{"compound": "ruthenium (0001) surface with an ordered (2×2) oxygen adlayer in hcp hollows at 1/4 monolayer coverage", "system": "reaction HfCl4 → HfCl3* + Cl* at a full inhibitor layer of (dimethylamino)trimethylsilane (bound by SiMe3(NMe2) → SiC3H9* + C2H6N*; 1.1 per nm²), less one molecule per cell,, 1.76 nm² cell, gas at 10 Pa", "method": "transition-state theory on rev-vdW-DF2//r²SCAN+rVV10", "remark": "not checked against measurements; with estimated vibrations", "Arrhenius Ea of the reaction from the adsorbed state at 250 °C [eV]": 0.53, "log10 of the first-order rate constant for reaction of the adsorbed species, in s⁻¹, at 250 °C": 8.0, "log10 of the reverse rate constant in s⁻¹ at 250 °C": 10.3, "log10 of the site-normalised forward rate (s⁻¹) at 250 °C, reverse step neglected": 4.1}
{"compound": "amorphous HfO2 with 6.7 OH per nm²", "system": "reaction O-H* + Y(MeCp)3 → O-Y(MeCp)2* + MeCpH (Y(MeCp)3 = tris(methylcyclopentadienyl)yttrium) at a full inhibitor layer of (dimethylamino)trimethylsilane (bound by SiMe3(NMe2) + H* → SiC3H9* + C2H7N; 2.5 per nm²), less one molecule per cell,, 1.19 nm² cell, gas at 10 Pa", "method": "transition-state theory on ωB97M-V//r²SCAN+rVV10", "remark": "not checked against measurements; one patch of a glass that a learned potential made; with estimated vibrations", "Arrhenius Ea of the reaction from the adsorbed state at 250 °C [eV]": 1.46, "log10 of the first-order rate constant for reaction of the adsorbed species, in s⁻¹, at 250 °C": -3.3, "log10 of the reverse rate constant in s⁻¹ at 250 °C": 5.9, "decadic logarithm of the reaction probability per incident molecule at 250 °C": -10.1}
{"compound": "clean W(110)", "system": "reaction HfCp2Cl2 → Hf(C5H5)2Cl* + Cl* (HfCp2Cl2 = dichlorobis(cyclopentadienyl)hafnium) at a full inhibitor layer of butanethiol (bound by BuSH → C4H9S* + ½ H2; 6.1 per nm²), 1.48 nm² cell, gas at 10 Pa", "method": "transition-state theory on r²SCAN+rVV10", "remark": "not checked against measurements; a structure isn't fully relaxed; a surface atom is drawn up, over an unknown barrier; from a constrained structure, not a true saddle; its electronic state is in doubt; with estimated vibrations", "log10 of the frequency factor for reaction of the adsorbed molecule in s⁻¹ at 250 °C": 12.0, "log10 of the first-order rate constant for reaction of the adsorbed species, in s⁻¹, at 250 °C": -59.7}
{"compound": "bare Cu(111)", "system": "HfI4 adsorbed on a full inhibitor layer of butylphosphonic acid (bound by BuPO3H2 → PC4H10O3* + ½ H2; 5.4 per nm²), 1.48 nm² cell", "method": "rev-vdW-DF2//r²SCAN+rVV10", "remark": "not checked against measurements", "energy of molecular adsorption, with negative values meaning bound [eV]": -0.34}
{"compound": "pristine (100) surface of TiN", "system": "reaction MoCl5 → MoCl4* + Cl* at a full inhibitor layer of butanoic acid (bound by nPrCOOH → C4H7O2* + ½ H2; 5.6 per nm²), less one molecule per cell,, 1.78 nm² cell, gas at 10 Pa", "method": "transition-state theory on r²SCAN+rVV10", "remark": "not checked against measurements; the adsorbed precursor is ionized, so this holds only at about one per cell; with estimated vibrations", "log10 of the frequency factor for reaction of the adsorbed molecule in s⁻¹ at 400 °C": 10.8}
{"compound": "Ge(100) (2×1) reconstructed surface with every dimer atom capped by one H", "system": "reaction Ge-H* + PH2(tBu) → Ge-tBu* + PH3 (PH2(tBu) = (tert-butyl)phosphine), 1.28 nm² cell, gas at 10 Pa", "method": "transition-state theory on HSE06-D3(BJ)//r²SCAN+rVV10", "remark": "r2SCAN+rVV10 missed its lab check on sticking probabilities; from a constrained structure, not a true saddle; with estimated vibrations", "log10 of the net rate per site in s⁻¹ at 150 °C, ignoring competing reactions": -20.1, "log10 of the net rate per site in s⁻¹ at 250 °C, ignoring competing reactions": -16.3, "log10 of the net rate per site in s⁻¹ at 350 °C, ignoring competing reactions": -13.7, "log10 of the net rate per site in s⁻¹ at 450 °C, ignoring competing reactions": -11.8}
{"compound": "methylated amorphous SiO2 (a model of SiOCH), with 2.8 Si-CH3 and 1.4 OH per nm²", "system": "reaction C4H7O2* + H2 → nPrCOOH + H* at a full inhibitor layer of butanoic acid (bound by nPrCOOH + OH* → C4H7O2* + H2O; 0.7 per nm²), 1.45 nm² cell", "method": "r²SCAN+rVV10", "remark": "this method missed its lab check on layers' densities and losses; one patch of a glass that a learned potential made; the slab may have a lower form", "reaction barrier from the adsorbed state [eV]": 1.50, "energy of the transition state with respect to the separated reactants [eV]": 1.41, "ΔE_rxn (separated reactants → adsorbed products) [eV]": 0.62, "E(separated products) − E(separated reactants) [eV]": 1.22, "energy cost of desorbing the volatile by-product [eV]": 0.61}
{"compound": "amorphous Al₂O₃ surface with an OH density of 7.2 nm⁻²", "system": "reaction O-H* + MoCl5 → O-MoCl4* + HCl at a full inhibitor layer of (dimethylamino)dimethyl(3,3,3-trifluoropropyl)silane (bound by SiMe2(C2H4CF3)(NMe2) + H* → SiC5H10F3* + C2H7N; 1.8 per nm²), 1.11 nm² cell, gas at 10 Pa", "method": "transition-state theory on rev-vdW-DF2//r²SCAN+rVV10", "remark": "not checked against measurements; an unconfirmed saddle; one patch of a glass that a learned potential made; the slab has a lower form; with estimated vibrations", "Arrhenius Ea of the reaction from the adsorbed state at 400 °C [eV]": 1.16, "log10 of the first-order rate constant for reaction of the adsorbed species, in s⁻¹, at 400 °C": 5.1, "log10 of the reverse rate constant in s⁻¹ at 400 °C": 6.2, "decadic logarithm of the reaction probability per incident molecule at 400 °C": -10.6}